Computed values

compound & symmetry & case & functional & remark & result \\
\hline
V$_2$Ta$_2$CN$_3$ & P3m1 & neutral C-on-N antisite defect (site 1 of 3), 32 atoms per supercell & DFT-r2SCAN & - & mean outward relaxation of the nearest neighbours around the defect 0.023 Å; largest displacement of a host atom 0.154 Å \\
Y$_6$Si$_2$SbTe$_3$ & P-1 & substitutional In impurity at the Si site, substituted fraction x = 1/6 & r²SCAN+SOC & - & density of states N(E) averaged over approximately E$_F$ ± 0.4 eV 0.256 states/eV per atom \\
FeB-type CuY & Pnma & - & DFT-r2SCAN & - & density of states N(E) averaged over approximately E$_F$ ± 0.4 eV 0.700 states/eV per atom \\
Sr4AuGa & P4/mmm & - & TM & - & density of states N(E) averaged over approximately E$_F$ ± 0.2 eV 0.938 states/eV per atom \\
antiperovskite PbYb$_3$O & - & substitutional Sc impurity at the Yb site, x_Sc = 4.17% & DFT-r2SCAN & doubtful & lattice parameter a 4.772 Å; ⟨d$_{NN}$⟩ (dopant site, 2-fold coordination) 2.241 Å; atomic volume change ΔΩ/Ω$_0$ -1.040 % \\
Pb5SSe2Te2 & Imm2 & - & DFT-r2SCAN & - & direction-averaged hole mass m$_h$ (harmonic mean) 0.131 mₑ \\
Hg$_3$Cd$_2$STe$_4$ & Cm & neutral Te vacancy (site 4 of 4), 30-atom cell, μ$_i$ = μ$_i$(pure element) & DFT-PBEsol & doubtful: it includes the strain energy of another functional's geometry & energy of formation 1.3 eV \\
Al5As3Sb2 & Cm & (010) surface, 6.2 Å film & DFT-r2SCAN & - & conduction band minimum below the vacuum level 5.0 eV \\